Calculated properties

| Formula | System | Method | Result |
|---|---|---|---|
| reaction Mo(PhEt)2* → Mo(cyclo[C(CHCH3)CHCHCHCHCH])(PhEt)* + H* on Mo(110) precovered with 4.6 H per nm² | 1.75 nm² cell, PhEt: ethylbenzene | rev-vdW-DF2 | C-H distance in the transition state (breaking bond) 1.47 Å; magnitude of the transition state's imaginary frequency (rigid slab) 889 cm-1; net Bader charge on the adsorbate in the transition state -0.79 e; zero-point correction to the forward barrier -0.15 eV |
| reaction Ru(PhEt)(chd)* → Ru(cyclo[C(CHCH3)CHCHCHCHCH])(chd)* + H* on Ru(0001) | PhEt: ethylbenzene, chd: 1,3-cyclohexadiene | rev-vdW-DF2 | C-H distance in the transition state (breaking bond) 1.47 Å; magnitude of the transition state's imaginary frequency (rigid slab) 849 cm-1; net Bader charge on the adsorbate in the transition state -0.19 e; zero-point correction to the forward barrier -0.14 eV |
| the reaction CH2CCCHCHC* + O* → CHCCCHCHC* + OH* on Ir(211) | - | rev-vdW-DF2 | C-H distance in the transition state (breaking bond) 1.33 Å; H-O distance in the transition state (forming bond) 1.26 Å; magnitude of the transition state's imaginary frequency (rigid slab) 1384 cm-1; net Bader charge on the adsorbate in the transition state -1.08 e; zero-point correction to the forward barrier -0.13 eV |
| elementary step CH₂CHCHCHO* + O* → CH₂CHCHCO* + OH* on Rh(211) | - | rev-vdW-DF2 | C-H distance in the transition state (breaking bond) 1.54 Å; H-O distance in the transition state (forming bond) 1.12 Å; magnitude of the transition state's imaginary frequency (rigid slab) 844 cm-1; net Bader charge on the adsorbate in the transition state -0.97 e; zero-point correction to the forward barrier -0.17 eV |